{"formula": "Pd2Zn5", "sg": "C2/c", "xc": "DFT (r2SCAN)", "real relative permittivity (n² − k²) at 633 nm": -14, "imaginary part of the dielectric function at 633 nm": 11}
{"formula": "La2RuIr3Si4", "sg": "P-4m2", "xc": "DFT (r2SCAN)", "real relative permittivity (n² − k²) at 633 nm": 5.3, "imaginary part of the dielectric function at 633 nm": 13}